compound, symmetry, system, functional, result
GeSi, P3m1, "(0001) in-plane biaxial strain of +4.5%, no out-of-plane cell relaxation", Tersoff (force field), "strain energy per atom 53.01 meV/atom; average in-plane normal stress (+ tensile, − compressive) 8.033 GPa"
C4NbSi2Ta, P3m1, -4.5% (10-10) biaxial strain, HSE06, "strain energy per atom 74.77 meV/atom; average in-plane normal stress (+ tensile, − compressive) -23.00 GPa"
wurtzite BP, P63mc, "+2.25% biaxial strain in the (11-20) plane, other dimensions held", WC, "strain energy per atom 16.26 meV/atom; average in-plane normal stress (+ tensile, − compressive) 9.308 GPa"
CdGaSbSe, R3m, -2% (0001) biaxial strain, PET-OMAD-S (machine-learned potential), "strain energy per atom 6.840 meV/atom; average in-plane normal stress (+ tensile, − compressive) -2.002 GPa"
Zn2Hg4Se5Te, P3m1, +3% biaxial strain in the (10-10) plane, Stillinger-Weber (force field), "strain energy per atom 12.24 meV/atom; average in-plane normal stress (+ tensile, − compressive) 2.387 GPa"
rocksalt cadmium monoxide, -, +2.4% (001) biaxial strain, HSE06, "strain energy per atom 8.218 meV/atom; average in-plane normal stress (+ tensile, − compressive) 3.946 GPa"
Sr3Ti2SnO9, P-3m1, -1.2% uniaxial strain along [11-20], r²SCAN+rVV10, strain energy per atom 1.582 meV/atom; uniaxial stress σ (positive in tension) -3.438 GPa
CaGe4O9, C2, +0.5% (010) biaxial strain, LDA, "strain energy per atom 0.425 meV/atom; average in-plane normal stress (+ tensile, − compressive) 1.172 GPa"
trimagnesium dinitride (Mg3N2), P6_3/mmc, +2% (0001) biaxial strain, r²SCAN, "strain energy per atom 8.596 meV/atom; average in-plane normal stress (+ tensile, − compressive) 5.452 GPa"
rocksalt vanadium(IV) carbide, Fm-3m, applied [110]–[001] shear of +3.38%, GFN1-xTB (tight binding), strain energy per atom 3.094 meV/atom; stress in shear 3.305 GPa
zinc-blende BeSe, F-43m, -0.8% biaxial strain in the (110) plane, GGA-PBEsol, "strain energy per atom 1.457 meV/atom; average in-plane normal stress (+ tensile, − compressive) -1.468 GPa"
sodium calcium lanthanum fluoride NaCaLaF6, P3, -1% (0001) biaxial strain, r²SCAN+SOC, "strain energy per atom 1.070 meV/atom; average in-plane normal stress (+ tensile, − compressive) -1.303 GPa"
indium gallium aluminum nitride In2GaAlN4, P-42m, -2% (001) biaxial strain, GGA-PBEsol, "strain energy per atom 6.918 meV/atom; average in-plane normal stress (+ tensile, − compressive) -4.148 GPa"
Ir-Cu-Al compound Ir2CuAl4, R-3m, applied [1-100]–[11-20] shear of +1.5%, PET-OMAD-S (machine-learned potential), strain energy per atom 0.710 meV/atom; stress in shear 1.044 GPa
Sc2IrCu, Fm-3m, "+2.4% biaxial strain in the (110) plane, other dimensions held", MACE-MPA-0 (machine-learned potential), "strain energy per atom 15.35 meV/atom; average in-plane normal stress (+ tensile, − compressive) 5.666 GPa"
gallium aluminum arsenide GaAl2As3, I-4m2, uniaxial strain ε = -2% along [001], optPBE-vdW, strain energy per atom 2.135 meV/atom; uniaxial stress σ (positive in tension) -1.381 GPa